DFT results

| crystal | case | method | remark | result |
|---|---|---|---|---|
| Si dangling bond backed by N_2O, with added F, in the interface region of Si2N2O on a Si(001) substrate | in the amorphous Si2N2O, 3.5 Å away from interface 1 | HSE06 | one site in one model; the site was built around H, so may be tight; a lower structure may be missing; not checked against measurements | binding energy of F relative to a free F atom (positive if bound), charge state 0 before and after binding 6.59 eV; fluorine binding energy referenced to the free atom for a Fermi level at the silicon valence band edge (positive when bound) 6.59 eV; E_bind (isolated F atom reference, EF = EV + Eg/2 of Si, > 0 if bound) 6.59 eV; BE relative to gas-phase atomic F (EC − EF = 0 in Si, positive = favorable binding) 6.59 eV |
| O vacancy with added F near the interface of monoclinic HfO2(001) on amorphous SiO2 | m-HfO2 side of interface 2, defect-interface separation 0.5 Å | HISS | one site in one model; includes a wider rearrangement of the stack; not checked against measurements | binding energy of F relative to a free F atom (positive if bound), charge state +1 before and after binding 6.54 eV; binding energy of F relative to a free F atom (positive if bound), charge state -1 before and after binding 7.18 eV; binding energy of F relative to a free F atom (positive if bound), charge state -2 before and after binding 7.65 eV; binding energy (positive if bound) relative to a free F atom (Fermi level at the VBM of monoclinic HfO2) 2.76 eV; binding energy (positive if bound) relative to a free F atom (Fermi level at mid-gap of monoclinic HfO2) 6.01 eV; binding energy (positive if bound) relative to a free F atom (Fermi level at the CBM of monoclinic HfO2) 7.65 eV |
| C_O + F near the interface of amorphous Al2O3 on amorphous InGaZnO4 | in the amorphous InGaZnO4, 1.2 Å away from interface 1 | HISS | one site in one model; includes a wider rearrangement of the stack; its depth differs with its charge; not checked against measurements | binding energy of F relative to a free F atom (positive if bound), charge state 0 before and after binding 4.05 eV |
| SiO2 on strained Si0.75Ge0.25(001), lattice-matched in-plane to Si | Si dangling bond (backed by two Si and one Ge, a centre of the Pb family) with added F near the interface, at a depth of 0.9 Å in the Si0.75Ge0.25 from interface 1 | HISS | one site in one model; the site was built around H, so may be tight; a lower structure may be missing; not checked against measurements | binding energy of F relative to a free F atom (positive if bound), charge state 0 before and after binding 5.74 eV; binding energy (BE) relative to gas-phase atomic F (EF − E_VBM = 0 in Si0.75Ge0.25, positive means bound) 5.74 eV; F binding energy Eb (free-atom reference, positive if bound, EF at Si0.75Ge0.25 midgap) 5.74 eV; Eb vs. free F atom (EF = Ec of Si0.75Ge0.25, > 0 if bound) 5.45 eV |